DFT results

With PBE+U, we obtain for orthorhombic SrCr₂P₂O₁₀ [No. 70] a formation energy of -2.6 eV per atom.
With PBEsol, we obtain for AgIn3 [Immm] a formation energy of 0.0 eV per atom.
Calculations on orthorhombic Ca₄FeVO₈ [No. 65] with PBE+U yield a formation energy of -2.8 eV per atom.
Calculations on tetragonal AgAu₂N [No. 123] with RPBE yield a formation energy of 0.7 eV per atom.
Calculations on hexagonal InAuTe [No. 194] with PBEsol yield a formation energy of 0.0 eV per atom.
With PET-OMat-S (machine-learned potential), we obtain for hexagonal antiperovskite SbBa₃N [No. 194] a formation energy of -0.8 eV per atom.
With PBE+D4, we obtain for orthorhombic CaCuOSe [No. 47] a formation energy of -1.0 eV per atom.
With SevenNet-l3i5 (machine-learned potential), we obtain for monoclinic Sr₂MgB₂O₆ [No. 12] a formation energy of -2.8 eV per atom.
With revTPSS, we obtain for cubic Au₂P [No. 227] a formation energy of 0.6 eV per atom.
With PBE, we obtain for cubic CuGa₂O₄ [No. 227] (remark: not the ground state) a formation energy of -1.4 eV per atom. As measured, it has a formation enthalpy of -1228 kJ/mol, or -1.8182 eV/atom (298 K).
With PBEsol, we obtain for a freestanding sheet of Hf₃ZrSSe₇ a formation energy of -1.3 eV per atom.
With PBE, we obtain for monoclinic MgMnS₂ [No. 12] a formation energy of -1.0 eV per atom.
Calculations on monoclinic TaNb₂CN₂ [No. 8] with PBEsol (remark: doubtful: it includes the strain energy of another functional's geometry) yield a formation energy of -1.0 eV per atom.
With PW91, we obtain for rhombohedral TiVMoC₂ [No. 160] (remark: doubtful: it includes the strain energy of another functional's geometry) a formation energy of -0.6 eV per atom.
Calculations on a sheet of BiIn3Se3Te3 with rSCAN yield a formation energy of -0.4 eV per atom.
With optB88-vdW, we obtain for NbGe2Sb [P3m1] (remark: doubtful: it includes the strain energy of another functional's geometry) a formation energy of 0.3 eV per atom.
Calculations on monoclinic Pt₃Ir₅Si₈ [No. 8] with LDA (remark: doubtful: it includes the strain energy of another functional's geometry) yield a formation energy of -0.8 eV per atom.
Calculations on tetragonal AgGaSeTe [No. 123] with PBE yield a formation energy of -0.2 eV per atom.
Calculations on MgZn4O5 [P3m1] (P3m1 order with 10% unlike pairs) with PBEsol yield a formation energy of -1.7 eV per atom.
With PBEsol, we obtain for orthorhombic MgSc₂HfO₆ [No. 44] a formation energy of -3.3 eV per atom.
Calculations on trigonal Fe₃Co₂Pd [No. 164] with MACE-MPA-0 (machine-learned potential) yield a formation energy of 0.0 eV per atom.
Calculations on Y2AlVO7 [Cm] with PBEsol yield a formation energy of -3.2 eV per atom.
Calculations on orthorhombic RuCoNiGe₆ [No. 44] with PBEsol yield a formation energy of -0.2 eV per atom.
With PBE, we obtain for trigonal Hg₃SeTe₂ [No. 156] a formation energy of -0.2 eV per atom.
With PBE, we obtain for a freestanding sheet of CuGeO₂ a formation energy of -0.7 eV per atom.
Calculations on CdMnSe2 [I41/amd] with PBEsol (remark: doubtful: it includes the strain energy of another functional's geometry) yield a formation energy of -0.4 eV per atom.
With PBE+D3(BJ), we obtain for monoclinic ZnGeN₂ [No. 14] (remark: doubtful: it includes the strain energy of another functional's geometry) a formation energy of -0.2 eV per atom.
With SevenNet-0 (machine-learned potential), we obtain for tetragonal ordered InP₀.₆As₀.₄ [No. 119] a formation energy of -0.2 eV per atom.
With LAK, we obtain for Ge13Si3 [Cm] (remark: doubtful: it includes the strain energy of another functional's geometry) a formation energy of 0.0 eV per atom.
With r²SCAN, we obtain for tetragonal ordered Ga₀.₅Al₀.₅P [No. 115] a formation energy of -0.6 eV per atom.
Calculations on orthorhombic ordered Na₀.₇₅Rb₀.₂₅F [No. 74] (Imma ordering, 50% unlike pairs) with PBE yield a formation energy of -2.6 eV per atom.
Calculations on rhombohedral MgZnTi₂O₆ [No. 146] with PBEsol yield a formation energy of -2.8 eV per atom.